Calculated properties

[PET-MAD-S 1.6 (machine-learned potential)] Bi3Sr5 [P63/mcm], Ba replacing Sr (3-fold site), on 1 of 20 sublattice sites: ΔE_sub = -0.04 eV
[DFT-PBEsol] Pd4La2P3 [I-4m2]: mean density of states in a window of roughly ±0.2 eV centred on E_F = 0.212 states/eV per atom, G_VRH = 52.80 GPa, Hill-averaged Young's modulus = 140.4 GPa, elastic stiffness constant C11 = 222.7 GPa, elastic stiffness constant C12 = 87.63 GPa, elastic stiffness constant C13 = 95.51 GPa
[DFT-PBEsol] InIr2Ti2 [P4/mbm], neutral In-on-Ir antisite, 40-atom host supercell, chemical potentials taken from the elemental phases: E_form = 1.39 eV
[DFT-PBEsol] Nb5GaSn2 [C2/c], neutral Nb vacancy (15-fold site), 32-atom cell, from the pure elements: E_form = 2.27 eV
[r²SCAN-L] A15 Mo3Si: mean density of states in a window of roughly ±0.4 eV centred on E_F = 0.495 states/eV per atom
[DFT-PBEsol] In3As2P [Cmc21]: polycrystalline P-wave velocity = 4.210 km/s, isotropic aggregate V_S = 2.261 km/s, Debye characteristic temperature from elastic data = 249.8 K
[DFT-PBEsol] C15 LaPt2 [Fd-3m]: mean density of states in a window of roughly ±0.4 eV centred on E_F = 0.490 states/eV per atom
[DFT-PBEsol] CoBaSi [P4/nmm], neutral Si vacancy, 24 atoms per supercell: average outward displacement of the defect's nearest neighbors = -0.087 angstrom, maximum host-atom displacement = 0.142 angstrom
[DFT-HSE06] In3AuNi2Y3 [P-62m]: calculated band-gap energy = 0.00 eV
[mBEEF] AgRuSrP(100) slab [P4/nmm], film thickness 7.9 Å: mean density of states in a window of roughly ±0.2 eV centred on E_F = 0.591 states/eV per atom
[DFT-HSE06] PdPt3Co4 [P4/mmm], Ga replacing Co (next to 4 Co, 4 Pd and 4 Pt), 25% Ga doping (remark: doubtful: the cell isn't fully relaxed): mean density of states in a window of roughly ±0.4 eV centred on E_F = 0.389 states/eV per atom, spin polarization near E_F = -49.76 %, total spin magnetic moment of the cell = 7.84 μB, largest on-site spin moment = 2.470 μB
[DFT-PBEsol] Ti2Si [I4/mcm]: mean atomic volume = 15.1 A^3/atom
[DFT-PBEsol] Al5Ti [C2/m], In replacing Al (site 1 of 3), on 1 of 30 sublattice sites: mean density of states in a window of roughly ±0.4 eV centred on E_F = 0.648 states/eV per atom
[DFT-PBEsol] AgPtY2(110) slab [P4/mmm], film thickness 5.0 Å (remark: doubtful): mean density of states in a window of roughly ±0.2 eV centred on E_F = 0.906 states/eV per atom
[HISS] CrGe [P6/mmm]: calculated band-gap energy = 0.00 eV
[BEEF-vdW] CuCoLa2O6 [R-3]: largest on-site spin moment = 0.792 μB
[DFT (LDA)] AlBiTe3 [P21/m] (remark: doubtful: it includes the strain energy of another functional's geometry): formation enthalpy = -0.18 eV/atom
[PET-OMAD-S (machine-learned potential)] SnPtLaLi [F-43m], Pd replacing Pt, on 1 of 8 sublattice sites: ΔE_sub = 0.32 eV
[DFT-r2SCAN] Y6NiIn2 [P-62m], Ta substituting for Y (14-fold site), 1 in 18: mean density of states in a window of roughly ±0.4 eV centred on E_F = 1.132 states/eV per atom
[DFT-HSE06] In2ZnSc [Cmcm], neutral In vacancy, 32-atom host supercell, chemical potentials taken from the elemental phases (remark: doubtful: it includes the strain energy of another functional's geometry): E_form = 1.27 eV
[DFT-HSE06] high-temperature Ru2Ge3, W replacing Ru (site 1 of 3), on 1 of 16 sublattice sites (remark: doubtful: the moment doesn't fit the electron count, so bands are partly filled on this k-mesh): calculated largest energy gap near the Fermi level = 0.404 eV, calculated occupied-unoccupied gap = 0.000 eV, total spin magnetic moment of the cell = 1.75 μB, largest on-site spin moment = 0.760 μB; vs measured: undoped Ru2Ge3 (high-temperature, P-4c2): band gap = 0.34 eV (thermal gap)
[SevenNet-0 (machine-learned potential)] ordered CaMgSi0.25Ge0.75 [I4mm]: isotropic aggregate V_S = 2.405 km/s, Debye characteristic temperature from elastic data = 279.8 K
[DFT-r2SCAN] CuPt3Sc2Si4 [P-4m2]: lattice constant a = 3.898 angstrom, unit cell dimension c = 10.45 angstrom
[DFT-PBEsol] fcc Au, In at a substitutional site, on 1 of 27 sublattice sites (remark: doubtful): mean density of states in a window of roughly ±0.4 eV centred on E_F = 0.269 states/eV per atom
[r²SCAN+SOC] Sn3GaZr5 [P63/mcm], Ta replacing Zr (8-fold site), on 1 of 20 sublattice sites: ΔE_sub = 0.98 eV
[DFT (LDA)] Ni2PdCo7 [P3m1]: mean density of states in a window of roughly ±0.4 eV centred on E_F = 1.111 states/eV per atom, spin polarization near E_F = -52.69 %, largest on-site spin moment = 1.652 μB
[DFT-HSE06] BiSrCsBr6(11-20) slab [P312], film thickness 11.5 Å (remark: doubtful: it includes the strain energy of another functional's geometry): γ_surf = 0.18 J/m²
[DFT (LDA)] RhTa8(100) slab [I4/mmm], film thickness 9.7 Å (remark: doubtful: it includes the strain energy of another functional's geometry): γ_surf = 3.60 J/m²
[rVV10] GeAs2Te4 [R-3m], vanadium replacing Ge, on 1 of 4 sublattice sites (remark: doubtful): ΔE_sub = 0.16 eV
[DFT (LDA)] Ca2CdAsSb [Cmc21], Cu substituting for Cd, 1 in 6 (remark: doubtful: it includes the strain energy of another functional's geometry): ΔE_sub = 0.62 eV
[PBEsol+DMFT] TiHf2Zr3GeSi2 [Amm2]: calculated band-gap energy = 0.00 eV
[r²SCAN-L] BaSi2 [P6/mmm], Au replacing Si, on 1 of 24 sublattice sites (remark: doubtful: the cells may differ in a second way, such as a distortion that only some of them made, so their differences needn't come from the stated change): mean density of states in a window of roughly ±0.4 eV centred on E_F = 0.475 states/eV per atom